Calculated properties

According to HSE06 ΔSCF on r2SCAN+rVV10 geometries, a surface Si atom (bonded to 4 O, and to O of the adsorbate; 1.5 Å below the adsorbate-free surface's top heavy atom) beside intact adsorbed tBuCOOH on dried non-crystalline SiO2 with strained, surface-exposed Si and free OH at an areal density of 1.4 nm⁻² (θ = 0.69 nm⁻²) (remark: its lab check passed, but had no case like this; one small patch, and a learned potential made the glass; the surface is metastable, as it has a lower form; at best metastable, as a reacted form is lower) has a core-level Si 2p3/2 binding energy (from the vacuum level of the adsorbate-free surface, calibrated to one measured line) of 109.71 eV and a core-level Si 2p3/2 binding-energy shift (relative to the substrate's own line) of 0.86 eV.
At the PBEsol on r2SCAN+rVV10 geometries level, a ferroelectric Pca2_1 Hf0.5Zr0.5O2(001) film sandwiched between Ti-terminated TiN(111) electrodes under short-circuit conditions (8 cation planes thick, ordered alloy, rock-salt TiN strained to fit the film, abrupt single-domain model, polarization counted from cubic fluorite, polarized from bottom to top, with one O vacancy in the outermost layer at the bottom interface, one per 79 Å², neutral cell) (remark: not checked against measurements; the film became distorted at an interface) shows a vacancy formation energy (relative to O2 at 0 K, uncorrected) of 5.54 eV.
According to ωB97M-V/SMD//B3LYP-D4, the Si-O bond-breaking step in wet etching of SiO2 (modeled by the SiF3-OSi(OH)2F cluster) by liquid water (associative route in pure H₂O, 3 explicit waters in addition to the reactants) (remark: this method missed its lab check; in ωB97M-V/SMD it lies below a neighboring minimum, so is no barrier from that side) has a Gibbs energy of the third transition state relative to the separated reactants (H transfer, 25 °C) of 19.3 kJ/mol.
According to rev-vdW-DF2, the band of the antisymmetric stretch of H bonded to two Si (one mode per cell) at the reacting site after the step SiH2Cl* → SiH* + HCl(g) (at two bonded surface atoms (Ge-SiH2Cl and Ge-H)) on Si(110) covered with hydrogen except at the reacting site (slab model with a cell area of 1.3 nm²) (remark: not checked against measurements; the product may have lower forms) has an infrared intensity (per cell, field normal to the surface) of 62 km/mol.
According to HSE, an O atom (bonded to 2 Si at 1.67 to 1.68 Å with an angle of 120°; 5.9 Å from the defect's centre; 1.0 Å into the amorphous SiO2 from the interface at the Si face (0001) of 4H-SiC) at interstitial H (charge -1; 4.7 Å into the amorphous SiO2 from the interface at the C face (000-1) of 4H-SiC) in a stack of SiO2 on the (0001) and (000-1) surfaces of 4H-SiC (remark: one small model of the interface) has an intrinsic-atomic-orbital (IAO) charge of O (ground state) of -0.89 e.
According to HSE, Mg on Ga's site next to a vacancy of O in β-Ga2O3 (C2/m) (in its lowest form at each charge) (remark: its two charges lie on unlike sites or axes; not checked against measurements) has a transition level above the valence band top at a hydrostatic volume change of -1.5% (+1/-1) of 2.963 eV, a transition level above the valence band top at a hydrostatic volume change of +1.5% (+1/-1) of 3.087 eV, a transition level above the valence band top at -2% biaxial strain in the (001) plane (+1/-1) of 2.917 eV, a transition level above the valence band top at +2% biaxial strain in the (001) plane (+1/-1) of 3.060 eV, a transition level above the valence band top at -1% strain under uniaxial stress along [100] (+1/-1) of 3.056 eV and a transition level above the valence band top at +1% strain under uniaxial stress along [100] (+1/-1) of 2.994 eV.
At the r2SCAN+rVV10//rev-vdW-DF2 level, the reaction cyclo[C(CH2CH3)CH2CH2CH2CH2CH2]* → cyclo[C(CH2CH3)CH2CH2CH2CH2CH]* + H* on Ru(0001) (remark: not checked against measurements) shows a reaction energy (each species adsorbed separately) of -0.72 eV.
According to r²SCAN, hydrogen substituting for oxygen (H_O) in a-InGaZnO4 at a low density of 5.53 g/cm³ (charge 0, with H bonded to Ga at 1.60 Å, Zn at 1.87 Å, In at 2.44 Å, and 2.63 Å from the nearest O) (remark: a learned potential made the glass) has a Bader charge of H of -0.46 e.
At the BEEF-vdW on rev-vdW-DF2 geometries level, an ordered monolayer of the carboxylic acid C12H24O2 (R-COOH → RCOO* + H*, R = undecyl, H* on a surface anion) on bare anatase TiO2(101) (remark: not checked against measurements; a small difference, which magnifies errors) shows a reaction energy per added molecule (on going from 2.58 to 3.45 per nm², negative if favourable) of -1.7 eV and a reaction energy per added molecule (on going from 3.45 to 5.17 per nm², negative if favourable) of -0.9 eV.
According to r2SCAN+rVV10//rev-vdW-DF2, the reaction SiH3Cl* → SiH2Cl* + H* on Si-terminated CoSi2(111) precovered with 16.1 Si per nm² (1.12 nm² cell) (remark: the same calculation in rev-vdW-DF2 missed its lab check on clean surfaces' barriers; DFT didn't follow the whole path) has an activation barrier from the adsorbed reactant of 0.52 eV, a reverse activation barrier from the separately adsorbed products of 1.60 eV and an energy of the transition state relative to the gas-phase reactant of 0.25 eV.
At the rev-vdW-DF2 level, interstitial N in the subsurface of Al-terminated RuAl(100) (N coverage 5.6 atoms/nm² (4 per cell), most weakly bound atom at its most stable site 2.15–4.3 Å below the surface, the rest staying adsorbed) shows a largest displacement of a host atom (in the cell, from all its N atoms together) of 0.49 Å and a strain energy of the host lattice (in the cell, from all its N atoms together) of 3.12 eV.
According to HSE06 on r2SCAN+rVV10 geometries, anatase TiO2 with 4 Al for Ti and 2 O vacancies in 12 formula units (one quasi-random cell, stress-free) (remark: the same calculation in r2SCAN+rVV10 missed its lab check; these methods wrongly put other TiO2 phases below rutile) has an energy relative to the rutile phase of -158.8 meV per formula unit.
At the r2SCAN on r2SCAN+rVV10 geometries level, one He atom in Si40O40N18C10H14 model of amorphous SiOCN with 11 at.% hydrogen (one cell's bottleneck, ring composition 9 Si, 6 N, 3 O, center 1.66 Å from the nearest unperturbed host atom, shortest guest–host distance 1.85 Å (He–H)) (remark: not checked against measurements; the glass is a bond-switching model) shows a barrier to permeation (highest point of the easiest path through the glass, relative to the free gas) of 0.26 eV and a barrier to diffusion (highest point of the easiest path through the glass, relative to the lowest site) of 0.26 eV.
According to r²SCAN, InP (F-43m) with Be replacing 3.12% of the In atoms (6.1×10²⁰ cm⁻³) (periodically repeated neutral impurities, r2SCAN+rVV10 lattice of the pure host) (remark: not checked against measurements) has a change from spin-orbit coupling in the Fermi level's depth in the band (undoped host with as many holes in rigid bands) of 0.028 eV.
According to GGA-PBEsol, P42/nmc Hf0.5Zr0.5O2 containing 12.5 cation% Y, 6.25 cation% Ti and compensating vacancies on 3.12% of O sites (fully relaxed, single Hf13Zr13Y4Ti2O62 SQS) (remark: not checked against measurements; the tetragonal cell is distorted, and is tetragonal only on average) has a shortest edge of the pseudocubic cell of 5.087 Å, a middle edge of the pseudocubic cell of 5.102 Å and a longest edge of the pseudocubic cell of 5.164 Å.
According to binary-encounter-Bethe (BEB) theory on Hartree-Fock orbitals with an ωB97M-V threshold, gaseous MoO(NMe2) (name: (dimethylamido)oxomolybdenum) (remark: not checked against measurements; Hartree-Fock's electronic state may differ from DFT's) has a total electron-impact ionization cross section at 8 eV of 0.117 Å², a total electron-impact ionization cross section at 10 eV of 0.501 Å², a total electron-impact ionization cross section at 12 eV of 1.04 Å², a total electron-impact ionization cross section at 15 eV of 2.19 Å², a total electron-impact ionization cross section at 20 eV of 4.90 Å² and a total electron-impact ionization cross section at 30 eV of 8.96 Å².
At the LAK on r2SCAN geometries level, an O atom (bonded to 4 In; 3.61 Å from the defect) at an O vacancy (charge +2; the missing O was bonded to 4 In; nearest metals In at 2.2 Å, In at 2.3 Å, In at 2.3 Å, In at 2.7 Å and In at 3.6 Å) in am-In2O3 (remark: such values missed their lab check; a learned potential made the glass; includes a lasting rearrangement of the glass) shows a quadrupole coupling C_Q of ¹⁷O of 1.92 MHz.
At the HSE level, interstitial hydrogen in amorphous indium gallium zinc oxide (In:Ga:Zn = 10:1:1) (remark: a learned potential made the glass; not checked against measurements; the RPA puts such levels lower in energy) shows a standard deviation over sites of the transition level (+1/-1, counting only the hydride at -1) of 0.19 eV.
According to BEEF-vdW on rescaled rev-vdW-DF2 geometries, Cl in place of one Si atom in the top plane of the Si-terminated C49-TiSi2(021) surface (axes a < c < b, Cl relaxes off the site) (remark: the same calculation in rev-vdW-DF2 missed its lab check on pure metals; the real surface would probably be partly covered by its own adatoms) has a substitution energy (Cl taken from gaseous HCl minus ½ H2, Si returned to solid Si) of -1.40 eV and a segregation energy (from the like site 5.4 Å deep, negative if this site is favored) of -4.35 eV.
According to r2SCAN+rVV10, a single Cu adatom on a 1.5% biaxially compressed Cu(100) surface has a distance to the nearest Cu atom (at its lowest site) of 2.38 Å, a height above the clean surface's outermost atom (at its lowest site) of 1.62 Å, a Bader charge (at its lowest site) of -0.02 e and a magnitude of its Hirshfeld spin moment (at its lowest site) of 0.00 μB.
According to PBE0-D3(BJ)//ωB97X-D3(BJ), the gas-phase dissociative electron attachment e⁻ + GeHMe3 → GeMe3 + H⁻ (remark: not checked against measurements) has a thermochemical threshold energy at 0 K of 2.91 eV.
According to RPBE on r2SCAN geometries, Ru interstitial in a-W2N (largest-void insertion with ionic relaxation, mean of the per-site values) (remark: the same calculation in r2SCAN missed its lab check; a learned potential made the glass; a lower path may be missing; single hops understate the barrier to diffusion) has a barrier of the easiest single hop of 1.66 eV and a solution energy at the easiest hop's saddle (against bulk Ru) of 1.97 eV.
According to rev-vdW-DF2//r2SCAN+rVV10, the removal of one surface atom as TiO2(g) on O/TiN(100) with 8.4 O atoms nm⁻² adsorbed on the originally clean surface (in-plane supercell area: 0.71 nm2) (remark: not checked against measurements; a rebuilt layer, which a real surface needn't reach; an upper bound; the slab may be too thin) has a removal energy (at the easiest site found, with any ligands taken from the surface) of 7.22 eV.
According to G0W0@r2SCAN + r2SCAN relaxation energies, the Au_Si defect in β-N4Si3 (remark: spin-orbit coupling matters here, and is left out; less sure for a partly filled d or f shell; an unsure finite-size correction; the host's gap may be too narrow; not converged with the cell's size; not checked against measurements) has a transition level above valence band (-2/-3) of 3.61 eV.